Calculations on a surface Ta atom (bonded to 10 Ta, and to N of the adsorbate; level with the adsorbate-free surface's top heavy atom; one of 2 alike) beside adsorbed atomic N on clean Ta(110) (at a coverage of 0.81/nm²) with RPBE ΔSCF on r²SCAN+rVV10 geometries yield a core-level Ta 4f7/2 binding energy (from the Fermi level, calibrated to one measured line) of 22.25 eV and a core-level Ta 4f7/2 binding-energy shift (relative to the substrate's own line) of 0.69 eV.
Calculations on a Ta atom (bonded to 5 F, and to Ni of the surface) of intact adsorbed TaF5 on clean NiSi(010) surface (indexed in Pnma with b as the shortest axis) (at a coverage of 0.89/nm²) with RPBE ΔSCF on r²SCAN+rVV10 geometries (remark: its lab check passed, but had no case like this; the thin slab distorts; the surface is metastable, as it has a lower form; partly dissociated, with a bond stretched by over 18%; its calibration, in a metal, may not carry over; at best metastable, as a reacted form is lower; less sure for a transition metal in a compound) yield a core-level Ta 4f7/2 binding energy (from the Fermi level, calibrated to one measured line) of 26.03 eV.
With PBEsol ΔSCF on r²SCAN+rVV10 geometries, we obtain for a surface Ta atom (bonded to 5 N, and to N of the adsorbate; level with the adsorbate-free surface's top heavy atom) beside adsorbed atomic N on bare, distorted (100) surface of cubic TaN (at a coverage of 0.65/nm²) (remark: its lab check passed, but had no case like this; the thin slab distorts; the surface is metastable, as it has a lower form; the slab is probably too thin, so it may be 0.4 eV off; its calibration, in a metal, may not carry over; a bond of the surface opens) a core-level Ta 4f7/2 binding energy (from the Fermi level, calibrated to one measured line) of 22.82 eV.
With HSE06 ΔSCF on r²SCAN+rVV10 geometries, we obtain for a Ta atom (in Cl4Ta; bonded to 4 Cl, and to 2 O of the surface) of the adsorbed product of the step O-H* + TaCl5 → O-TaCl4* + HCl on a-HfO2 with OH coverage of 6.7 nm⁻² (at a coverage of 0.84/nm²) (remark: its lab check passed, but had no case like this; one small patch, and a learned potential made the glass; its calibration, in a metal, may not carry over; the product may have lower forms; less sure for a transition metal in a compound) a core-level Ta 4f7/2 binding energy (from the vacuum level of the adsorbate-free surface, calibrated to one measured line) of 31.25 eV.
Calculations on a Ta atom (in Cl4Ta; bonded to 4 Cl, and to 4 Cu of the surface) of the adsorbed product of the step TaCl5 → TaCl4* + Cl* on clean Cu(111) (at a coverage of 1.14/nm²) with RPBE ΔSCF on r²SCAN+rVV10 geometries (remark: its lab check passed, but had no case like this; its calibration, in a metal, may not carry over; the product may have lower forms; less sure for a transition metal in a compound) yield a core-level Ta 4f7/2 binding energy (from the Fermi level, calibrated to one measured line) of 24.16 eV.
Calculations on a Ta atom (in C8H24N4Ta; bonded to 4 N, and to 2 O of the surface) of the adsorbed product of the step O-H* + Ta(NMe2)5 → O-Ta(NMe2)4* + HNMe2 on hydroxylated wz-ZnO(0001) (5.6 μ-OH nm⁻²) (at a coverage of 0.92/nm²) with PBEsol ΔSCF on r²SCAN+rVV10 geometries (remark: its lab check passed, but had no case like this; the slab has an unscreened polarization field; the slab's own field lowers the top's lines by roughly 0.2 eV against the substrate's; its calibration, in a metal, may not carry over; the product may have lower forms; less sure for a transition metal in a compound) yield a core-level Ta 4f7/2 binding energy (from the vacuum level of the adsorbate-free surface, calibrated to one measured line) of 27.13 eV.
With HSE06 ΔSCF on r²SCAN+rVV10 geometries, we obtain for a Ta atom (in a molecule with no bond to the surface; bonded to 5 N) of intact adsorbed Ta(NMe2)5 on low-cristobalite SiO2 (101) facet terminated by single silanols at 4.9/nm² (at a coverage of 0.61/nm²) (remark: its lab check passed, but had no case like this; its calibration, in a metal, may not carry over; at best metastable, as a reacted form is lower; less sure for a transition metal in a compound) a core-level Ta 4f7/2 binding energy (from the vacuum level of the adsorbate-free surface, calibrated to one measured line) of 29.39 eV.